{"compound": "Au7Ag2In2", "space_group": "No. 12", "method": "PET-OMAD-S (machine-learned potential)", "remark": "without LO-TO splitting", "highest phonon wavenumber at q = 0 (without LO–TO splitting) [cm-1]": 187}
{"compound": "CrRh5", "space_group": "No. 65", "method": "PBEsol", "remark": "without LO-TO splitting", "highest phonon wavenumber at q = 0 (without LO–TO splitting) [cm-1]": 269}
{"compound": "PtPd4Ni4", "space_group": "I4/mmm", "method": "PBEsol", "remark": "without LO-TO splitting", "highest phonon wavenumber at q = 0 (without LO–TO splitting) [cm-1]": 234}
{"compound": "LaYAgZn", "space_group": "No. 99", "method": "PET-MAD-S 1.6 (machine-learned potential)", "remark": "without LO-TO splitting", "highest phonon wavenumber at q = 0 (without LO–TO splitting) [cm-1]": 137}
{"compound": "Hf2Co3Si4", "space_group": "No. 14", "method": "PBEsol", "remark": "without LO-TO splitting", "highest phonon wavenumber at q = 0 (without LO–TO splitting) [cm-1]": 456}
{"compound": "Pt3Cu4", "space_group": "No. 139", "method": "PBEsol", "remark": "without LO-TO splitting", "highest phonon wavenumber at q = 0 (without LO–TO splitting) [cm-1]": 249}
{"compound": "CaPdCuZn", "space_group": "No. 160", "method": "PBEsol", "remark": "without LO-TO splitting", "highest phonon wavenumber at q = 0 (without LO–TO splitting) [cm-1]": 228}
{"compound": "Y2ScRh3", "space_group": "No. 123", "method": "PBEsol", "remark": "without LO-TO splitting", "highest phonon wavenumber at q = 0 (without LO–TO splitting) [cm-1]": 273}
{"compound": "Ta5Sn", "space_group": "Cmmm", "method": "PET-OMat-S (machine-learned potential)", "remark": "without LO-TO splitting", "highest phonon wavenumber at q = 0 (without LO–TO splitting) [cm-1]": 201}
{"compound": "MoGaO4", "space_group": "No. 109", "method": "PET-OMat-S (machine-learned potential)", "remark": "without LO-TO splitting", "highest phonon wavenumber at q = 0 (without LO–TO splitting) [cm-1]": 771}
{"compound": "MgLa2Zn", "space_group": "P4/mmm", "method": "MACE-MPA-0 (machine-learned potential)", "remark": "without LO-TO splitting", "highest phonon wavenumber at q = 0 (without LO–TO splitting) [cm-1]": 178}
{"compound": "Au4Ag3Al", "space_group": "No. 123", "method": "PBEsol", "remark": "without LO-TO splitting", "highest phonon wavenumber at q = 0 (without LO–TO splitting) [cm-1]": 272}
{"compound": "LaY4Se5", "space_group": "No. 166", "method": "PBEsol", "remark": "without LO-TO splitting", "highest phonon wavenumber at q = 0 (without LO–TO splitting) [cm-1]": 209}
{"compound": "Ta3Ag2", "space_group": "I4/mmm", "method": "PBEsol", "remark": "without LO-TO splitting", "highest phonon wavenumber at q = 0 (without LO–TO splitting) [cm-1]": 184}
{"compound": "Y2PdGe", "space_group": "No. 38", "method": "PBEsol", "remark": "without LO-TO splitting", "highest phonon wavenumber at q = 0 (without LO–TO splitting) [cm-1]": 197}
{"compound": "Y3Se2", "space_group": "No. 167", "method": "PBEsol", "remark": "without LO-TO splitting", "highest phonon wavenumber at q = 0 (without LO–TO splitting) [cm-1]": 230}
{"compound": "Nb3WMo2", "space_group": "No. 65", "method": "MACE-MPA-0 (machine-learned potential)", "remark": "without LO-TO splitting", "highest phonon wavenumber at q = 0 (without LO–TO splitting) [cm-1]": 245}
{"compound": "ZrTiPd", "space_group": "No. 129", "method": "PET-OMAD-S (machine-learned potential)", "remark": "doubtful: it relaxed to a cell whose proportions differ from the given one's by over 8%; without LO-TO splitting", "highest phonon wavenumber at q = 0 (without LO–TO splitting) [cm-1]": 294}
{"compound": "V4Mo4Cr", "space_group": "No. 139", "method": "PBEsol", "remark": "without LO-TO splitting", "highest phonon wavenumber at q = 0 (without LO–TO splitting) [cm-1]": 321}
{"compound": "Ba2SrMg", "space_group": "No. 123", "method": "PBEsol", "remark": "without LO-TO splitting", "highest phonon wavenumber at q = 0 (without LO–TO splitting) [cm-1]": 162}
{"compound": "Ga3Al2N2P3", "space_group": "No. 8", "method": "PBEsol", "remark": "without LO-TO splitting", "highest phonon wavenumber at q = 0 (without LO–TO splitting) [cm-1]": 648}
{"compound": "Co3CuAl4", "space_group": "No. 10", "method": "PBEsol", "remark": "without LO-TO splitting", "highest phonon wavenumber at q = 0 (without LO–TO splitting) [cm-1]": 408}
{"compound": "Y2Cu6Al", "space_group": "No. 164", "method": "PBEsol", "remark": "without LO-TO splitting", "highest phonon wavenumber at q = 0 (without LO–TO splitting) [cm-1]": 310}
{"compound": "Pt2AuAg3", "space_group": "P-3m1", "method": "PBEsol", "remark": "without LO-TO splitting", "highest phonon wavenumber at q = 0 (without LO–TO splitting) [cm-1]": 200}
{"compound": "VPdAu", "space_group": "No. 107", "method": "PBEsol", "remark": "without LO-TO splitting", "highest phonon wavenumber at q = 0 (without LO–TO splitting) [cm-1]": 269}
{"compound": "ZrFeSb", "space_group": "No. 186", "method": "PBEsol", "remark": "without LO-TO splitting", "highest phonon wavenumber at q = 0 (without LO–TO splitting) [cm-1]": 237}
{"compound": "Ag3Te2", "space_group": "No. 113", "method": "PBEsol", "remark": "without LO-TO splitting", "highest phonon wavenumber at q = 0 (without LO–TO splitting) [cm-1]": 161}
{"compound": "Ag3Cu", "space_group": "No. 129", "method": "SevenNet-0 (machine-learned potential)", "remark": "without LO-TO splitting", "highest phonon wavenumber at q = 0 (without LO–TO splitting) [cm-1]": 194}
{"compound": "CaMg5Se6", "space_group": "C2/m", "method": "PET-MAD-S 1.6 (machine-learned potential)", "remark": "without LO-TO splitting", "highest phonon wavenumber at q = 0 (without LO–TO splitting) [cm-1]": 324}
{"compound": "BaPt2As2", "space_group": "No. 139", "method": "MACE-MPA-0 (machine-learned potential)", "remark": "without LO-TO splitting", "highest phonon wavenumber at q = 0 (without LO–TO splitting) [cm-1]": 199}
{"compound": "La2Ti2O7", "space_group": "No. 12", "method": "MACE-MPA-0 (machine-learned potential)", "remark": "without LO-TO splitting", "highest phonon wavenumber at q = 0 (without LO–TO splitting) [cm-1]": 785}
{"compound": "SnHg3S4", "space_group": "No. 121", "method": "PBEsol", "remark": "without LO-TO splitting", "highest phonon wavenumber at q = 0 (without LO–TO splitting) [cm-1]": 266}